ωB97M-V//ωB97X-D3(BJ) run on gaseous BMe(OH)⁻, anion of: hydroxo(methyl)boron finished: ground-state spin multiplicity = 1
PBEsol run on w-BeO:Mg with Mg at 16.7% of cation sites, single-domain, fully relaxed Be₄₀Mg₈O₄₈ supercell, one special quasi-random structure (remark: not checked against measurements) finished: piezoelectric constant e33 = 1.04 C/m², piezoelectric constant e31 = -0.44 C/m², piezoelectric constant e15 = -0.18 C/m², piezoelectric constant e31,f of a clamped film = -0.78 C/m²
HSE06+rVV10 on r²SCAN+rVV10 geometries run on one Au atom on free-standing monolayer 1H-WS2 with two S vacancies, one in each face and as close as they can be (remark: the same calculation in r2SCAN+rVV10 missed its lab check) finished: binding energy (at its deepest site, against the free atom, positive if bound) = 2.82 eV, energy relative to the free atom (at the transition state for passing through) = 1.13 eV, energy relative to an adatom on the pristine sheet (at its deepest site) = -2.09 eV, energy relative to an adatom on the pristine sheet (at the transition state for passing through) = 1.86 eV
r2SCAN run on O-deficient site (V_O) with added N close to the a-Al₂O₃/a-InGaZnO₄ interface, depth in a-InGaZnO₄ = 2.5 Å, relative to interface 2 (remark: one site in one model; a nearby site is lower; a lower state of another sort isn't counted; a lower structure may be missing; includes a wider rearrangement of the stack; not checked against measurements) finished: binding energy (positive if bound) relative to a free N atom (charge +2 before and after) = 3.99 eV, binding energy (positive if bound) relative to a free N atom (Fermi level at mid-gap of amorphous InGaZnO4) = 3.99 eV
r2SCAN run on interstitial O at the (110) twin boundary in NiSi with the MnP structure, optimal segregation site, A = 0.68 nm² per solute atom finished: shortest O-Si distance from the solute = 1.76 Å, Bader charge of the O solute = -1.77 e, Voronoi volume of the O solute = 10.6 Å³
HSE06 on r²SCAN geometries run on low-density a-InGaZnO₄ (ρ = 5.24 g/cm³), O atom (bonded to 1 In, 1 Ga and 1 Zn; 4.00 Å from the defect) at interstitial H (charge -1; as a hydroxyl; nearest metals Zn at 2.4 Å, Zn at 2.4 Å, Ga at 2.7 Å, In at 3.0 Å and Zn at 3.4 Å) (remark: such values missed their lab check; a learned potential made the glass; metals trap two of the electrons, and in HSE06 such forms are almost never as stable as charge +1; includes a lasting rearrangement of the glass) finished: quadrupole coupling C_Q of ¹⁷O = 6.23 MHz
HSE06 (partly with r²SCAN force constants) + T-matrix and Boltzmann transport run on zinc-blende GeSi in F-43m, B on Ge's site, ordered model, charge -1, no free-carrier scattering, 1e20 defects/cm³ (remark: the same calculation in r2SCAN missed its lab check on dopants that give free carriers; the real, disordered material conducts heat much less well) finished: lattice thermal conductivity at 200 K = 113 W/(m K), lattice thermal conductivity at 400 K = 62.5 W/(m K), lattice thermal conductivity at 600 K = 44.6 W/(m K)
r2SCAN run on HfZrO4 in Pc, F on O's site, polar orthorhombic phase, Hf and Zr in alternate (001) planes, charge +1, at a 3-fold site of O, C1 symmetry, atom: the defect's F, with 2 Hf, 1 Zr and 2 O as neighbours finished: single-atom (Einstein) wavenumber (stiffest axis, with all other atoms held) = 438 cm-1, single-atom (Einstein) wavenumber (middle axis, with all other atoms held) = 310 cm-1, single-atom (Einstein) wavenumber (softest axis, with all other atoms held) = 230 cm-1
rev-vdW-DF2 run on single Ti atom on free-standing ML 1H-TaS₂ with one empty S column, at its adsorption site finished: Bader charge of Ti = 1.04 e, Hirshfeld moment of Ti = 0.02 μB, net spin moment = 0.67 μB, shortest Ti-S distance = 2.30 Å, shortest Ti-Ta distance = 2.69 Å
r²SCAN+rVV10//rev-vdW-DF2 run on the reaction N2H4* → 2 NH2* on Rh(111) precovered with 7.9 NH per nm², 1.01 nm² cell (remark: the same calculation in rev-vdW-DF2 missed its lab check on clean surfaces' barriers; the barrier may be too high, as the path starts above the reactants' lowest state; the layer rearranges into a higher form than its reference, and a lower one may exist; the slab's lower magnetic state isn't used) finished: energy of the transition state less that on the clean surface, both relative to the gas = 1.36 eV
r2SCAN run on diamond cubic Si in Fd3̄m, (Hᵢ–Ag_{Si}) defect complex, M_tot = 2 μ_B at q = 0, M_tot = 1 μ_B at q = -1 (remark: the spin is unsure; such energies were too low in their lab check) finished: vertical emission energy if radiative (electron capture at charge 0) = 0.13 eV, vertical photoionization energy (electron release from charge -1) = 0.34 eV, vertical emission energy if radiative (hole capture at charge -1) = 0.44 eV, vertical photoionization energy (hole release from charge 0) = 0.64 eV
r2SCAN run on wurtzite GaN, (V_{N}–As_{N}) defect complex, in the q = +3 charge state finished: Bader charge of Ga (one atom 1.7 Å from the defect's centre) = 1.23 e, Bader charge of Ga (one atom 2.5 Å from the defect's centre) = 1.47 e, Bader charge of Ga (mean over 2 atoms 2.8 Å from the defect's centre) = 1.50 e, Bader charge of N (one atom 2.9 Å from the defect's centre) = -1.58 e, Bader charge of Ga (mean over 2 atoms 3.4 Å from the defect's centre) = 1.44 e, Bader charge of N (mean over 2 atoms 3.5 Å from the defect's centre) = -1.58 e
r2SCAN run on GeSi₃ in P4̄m2, Gd_{Si}, ordered alloy, Wyckoff 2g, site coordination 2 Si + 2 Ge, d_avg = 2.38 Å (remark: may be far off, from a poor partition) finished: Bader charge of the Gd atom (defect charge +1) = 1.46 e, Bader charge of the Gd atom (defect charge 0) = 1.51 e, Bader charge of the Gd atom (defect charge -1) = 1.55 e
r²SCAN+rVV10 run on Cl adsorbed on free-standing single-layer 2H-WS₂ (remark: such values missed their lab check) finished: transition level above valence band (+1/0) = 0.04 eV, transition level below conduction band (+1/0) = 1.93 eV, transition level relative to the vacuum level (+1/0) = -5.91 eV, transition level above valence band (0/-1) = 1.11 eV, transition level below conduction band (0/-1) = 0.86 eV, transition level relative to the vacuum level (0/-1) = -4.84 eV
r²SCAN+rVV10 run on Ti-alloyed polar Pca2₁ ZrO₂ with Ti on 12.5% of cation sites, (111) film, 0% biaxial strain, Zr₂₈Ti₄O₆₄ SQS cell, single domain, axis 1 = long axis, axis 3 ∥ P (fluorite reference) (remark: not checked against measurements) finished: elastic constant C44 = 80 GPa, elastic constant C55 = 70 GPa, elastic constant C66 = 114 GPa
r2SCAN run on non-crystalline Ga₂O₃, Ga atom (bonded to 5 O; 2.80 Å from the defect) at interstitial H (charge -1; as H on metal; nearest metals Ga at 1.6 Å, Ga at 2.1 Å, Ga at 2.8 Å, Ga at 2.8 Å and Ga at 3.5 Å) (remark: not checked against measurements; a learned potential made the glass; usually not the lowest form at this charge; without the cell's charged background, about 0.2 eV higher per unit of positive charge; with the core hole its sign may differ) finished: initial-state Ga 1s binding-energy shift (relative to its element's mean in the defect-free film) = 0.05 eV, initial-state Ga 1s binding-energy shift (relative to the same atom without the defect) = -0.24 eV
r2SCAN run on MgO in Fm3̄m, P_{O}, M_tot = 0 μ_B at q = +3, M_tot = 1 μ_B at q = +2 (remark: it has rearranged away from the named sites; a lower electronic state was found; one charge is never the lowest (negative U); the carrier changes its orbital on the way; one vibration describes it poorly; such barriers missed their lab check, and real ones can be far lower) finished: Marcus capture barrier (electron capture at charge +3) = 0.21 eV, classical capture barrier from the configuration-coordinate curves (hole capture at charge +2) = 0.45 eV, Marcus capture barrier (hole capture at charge +2) = 0.15 eV
optB88-vdW//rev-vdW-DF2 run on the reaction PtCl(CO)* → Pt(CO)* + Cl* on Si-terminated PtSi(011) (axes b < a < c) (remark: the same calculation in rev-vdW-DF2 missed its lab check) finished: activation barrier from the adsorbed reactant = 0.05 eV
PBE0-D3(BJ) run on gas-phase reaction TiCpCl3 → TiCl3 + Cp (remark: not checked against measurements) finished: reaction enthalpy at 298 K = 301.6 kJ/mol, reaction entropy at 298 K and 1 bar = 191 J/(mol K)
harmonic transition-state theory on rev-vdW-DF2 run on dissociation of adsorbed CH₃CH(CH₃)NCHCHNC(CH₃)CH₃ into adsorbed CH₃CH(CH₃)NCHCHNC(CH₂)CH₃ and H on the Al/Co-terminated CoAl(110) surface (remark: this method missed its lab check on barriers; the program warned about an electronic state) finished: log10 of the forward rate constant in s⁻¹ (200 °C) = 7.0, log10 of the forward rate constant in s⁻¹ (300 °C) = 8.2, log10 of the forward rate constant in s⁻¹ (400 °C) = 9.0, log10 of the backward rate constant in s⁻¹ (300 °C, per site at unit coverages) = 0.7
transition-state theory on optB88-vdW//r²SCAN+rVV10 run on NH₂/NH-terminated amorphous Si₃N₄ (4.3 NH₂/nm², 4.3 NH/nm²), HfCl4 adsorbed on a full inhibitor layer of 1,2-ethanedithiol (bound by ethanedithiol + NH2* → C2H5S2* + NH3; 3.4 per nm²), less one molecule per cell,, A = 1.16 nm² per cell (remark: not checked against measurements; one patch of a glass that a learned potential made; the reference layer relaxed to a lower form; the slab has a lower form; with estimated vibrations) finished: Arrhenius activation energy of molecular desorption (250 °C) = 1.18 eV, log10 of the rate constant of molecular desorption in s⁻¹ (150 °C) = 3.4, log10 of the rate constant of molecular desorption in s⁻¹ (250 °C) = 6.1, log10 of the rate constant of molecular desorption in s⁻¹ (350 °C) = 7.9
RPBE on rescaled r²SCAN geometries run on CoSi in P213, free-standing 0.62 nm thick (110) film, 12 atomic layers, both faces Si-terminated and cut 0.58 Å above the next Co/Si layer, 300 K, current along [001] (remark: not checked against measurements; functionals differ widely on its moments) finished: ballistic conductance per width = 2.90 G₀/nm, ballistic conductance per cross-sectional area = 0.356 ×10¹⁵ S/m², ratio to the bulk's ballistic conductance per area = 4.73, ratio to the bulk's conductivity (at the same constant relaxation time) = 4.87, share of the ballistic conductance in the majority spin channel = 50 %
LAK on r²SCAN geometries run on amorphous In-Ga-O with In:Ga = 3:1, In atom (bonded to 6 O; 3.79 Å from the defect) at interstitial H (charge +1; as a hydroxyl; nearest metals In at 2.4 Å, Ga at 2.7 Å, In at 2.7 Å, In at 2.8 Å and In at 2.9 Å) (remark: such values missed their lab check, which had only other elements; a learned potential made the glass) finished: quadrupole coupling C_Q of ¹¹⁵In = 148 MHz
HSE06 run on SiO₂/Si₀.₇₅Ge₀.₂₅(110) strained to Si, O atom (bonded to 3 Si at 1.77 to 1.81 Å; 1.8 Å from the defect's centre; 3.7 Å into the amorphous SiO2 from the interface) at a Si dangling bond (backed by three O) (charge +1; 4.0 Å into the amorphous SiO2 from the interface) in a stack (remark: one small model of the interface; atoms move off their sites) finished: intrinsic-atomic-orbital (IAO) charge of O (ground state) = -0.83 e
optB88-vdW//rev-vdW-DF2 run on elementary step *CH₃CCH → *CH₃CC + *H over Sc/Si-terminated ScSi(010) (lattice parameters ordered c < a < b) (remark: the same calculation in rev-vdW-DF2 missed its lab check) finished: activation barrier from the adsorbed reactant = 0.76 eV, energy of the transition state relative to the gas-phase reactant = -1.03 eV
PBE0-D3(BJ)//ωB97X-D3(BJ) run on gas-phase dissociation W(OMe)4 → W(OMe)3 + OCH3 (remark: not checked against measurements) finished: bond dissociation energy at 0 K = 3.99 eV
PBEsol on r²SCAN+rVV10 geometries run on Si in place of Al at the 180° domain wall on (10-10) in wurtzite AlN, the zigzag inversion boundary IDB*, charge +1, one defect per 93 Å² of wall (remark: not checked against measurements; uncorrected for its images' field, which can attract the wall) finished: binding energy to the wall (positive if they attract) = 0.091 eV, size of its energy difference between the two domains = 0.000 eV
transition-state theory on r²SCAN+rVV10 run on amorphous HfO₂ with 6.7 OH per 100 Å² of surface, HfI4 adsorbed on a full inhibitor layer of butylphosphonic acid (bound by BuPO3H2 + OH* → PC4H10O3* + H2O; 3.3 per nm²), less one molecule per cell,, A = 1.19 nm² per cell (remark: not checked against measurements; one patch of a glass that a learned potential made; with estimated vibrations) finished: Arrhenius activation energy of molecular desorption (250 °C) = 1.51 eV, log10 of the prefactor of molecular desorption in s⁻¹ (250 °C) = 18.1, log10 of the rate constant of molecular desorption in s⁻¹ (150 °C) = 0.1, log10 of the rate constant of molecular desorption in s⁻¹ (250 °C) = 3.5, log10 of the rate constant of molecular desorption in s⁻¹ (350 °C) = 5.9
r²SCAN+rVV10 run on hydroxylated α-Al2O3(0001), with 15.3 bridging OH per nm², Cl atom (bonded to Ga; accepting 2 H bonds from O; one of 3 alike) of intact adsorbed GaCl3, coverage 0.73 per nm² finished: bond length Cl-Ga = 2.17 Å, shortest hydrogen-bond length from H to its acceptor (accepted from O) = 2.38 Å, height above the adsorbate-free surface's top heavy atom = 2.8 Å
r²SCAN-D4//ωB97X-D3(BJ) run on gas-phase dissociative ionization e⁻ + SeEtCl → SeCl + C2H5⁺ + 2 e⁻ (remark: not checked against measurements) finished: thermochemical threshold energy at 0 K = 10.67 eV
CCSD(T) with measured sublimation enthalpies run on reaction Ir(MeCp)(cod)(g) + 14 NH3(g) → Ir(s) + 14 HCN(g) + 47/2 H2(g), cod: 1,5-cyclooctadiene finished: reaction enthalpy at 298 K = 24.10 eV
scalar-relativistic PBE0 run on S–Ti pair (neutral atoms, isolated), unrestricted formalism, lowest electronic state obtained (remark: unlike r2SCAN's) finished: net number of unpaired spins (0.35 Å apart) = 2, net number of unpaired spins (1.2 Å apart) = 2, net number of unpaired spins (1.3 Å apart) = 0.00, net number of unpaired spins (1.4 Å apart) = 0.00, net number of unpaired spins (1.5 Å apart) = 0.00